## C7H7CoNO6 (C2/c)
r2SCAN+rVV10 results
mean Bader charge (N): -1.33 e
mean Bader charge (H): 0.42 e
mean Bader charge (Co): 1.42 e
mean Bader charge (C): 0.64 e
mean Bader charge (O): -1.25 e

## Li2Sb4S7 (P-1)
r2SCAN+rVV10 results
mean Bader charge (Li): 0.91 e
mean Bader charge (Sb): 1.25 e
mean Bader charge (S): -0.97 e

## La3Au3Zn8 (Immm)
r²SCAN results
mean Bader charge (La): 1.46 e
mean Bader charge (Au): -0.92 e
mean Bader charge (Zn): -0.20 e

## MgGa4Al (P-6m2)
r²SCAN results
mean Bader charge (Mg): 1.56 e
mean Bader charge (Ga): -0.58 e
mean Bader charge (Al): 0.74 e

## BaPdZrS3 (P2_1/m)
r²SCAN results
mean Bader charge (Ba): 1.46 e
mean Bader charge (Pd): -0.11 e
mean Bader charge (Zr): 2.09 e
mean Bader charge (S): -1.14 e

## PtCu7Zn4 (P-1)
r²SCAN results
mean Bader charge (Pt): -0.83 e
mean Bader charge (Cu): 0.00 e
mean Bader charge (Zn): 0.21 e

## Rh2Au2Zn3 (R-3m)
r²SCAN results
mean Bader charge (Rh): -0.41 e
mean Bader charge (Au): -0.39 e
mean Bader charge (Zn): 0.53 e

## La3Ga3Ge (Imm2)
r²SCAN results
mean Bader charge (La): 1.30 e
mean Bader charge (Ga): -0.93 e
mean Bader charge (Ge): -1.13 e